Crystal & Symmetry & Theory & Result \\
\hline
francium thallium chloride (FrTl4Cl5) & No. 71 & r2SCAN+rVV10 & number of electrons in occupied 6s states per Tl atom 1.9; band center ε_6s − E_VBM of occupied Tl states -3.48 eV; number of electrons in occupied 6p states per Tl atom 0.7; number of electrons in occupied 3p states per Cl atom 5.5; band center ε_3p − E_VBM of occupied Cl states -1.92 eV \\
cesium strontium hydride (Cs2SrH4) & No. 139 & r2SCAN+rVV10 & number of electrons in occupied 5p states per Cs atom 6.0; band center ε_5p − E_VBM of occupied Cs states -7.99 eV; number of electrons in occupied 1s states per H atom 1.6; band center ε_1s − E_VBM of occupied H states -0.75 eV \\
Mn2AsTe2 & No. 166 & r2SCAN+rVV10 & number of electrons in occupied 3d states per Mn atom 5.5; centroid of the occupied Mn 3d PDOS (E_F = 0) -3.34 eV; number of electrons in occupied 4s states per As atom 1.8; centroid of the occupied As 4s PDOS (E_F = 0) -11.18 eV; number of electrons in occupied 4p states per As atom 4.1; centroid of the occupied As 4p PDOS (E_F = 0) -3.28 eV \\
Tl3OBr & No. 194 & r2SCAN+rVV10 & number of electrons in occupied 4p states per Br atom 5.3; band center ε_4p − E_VBM of occupied Br states -2.48 eV \\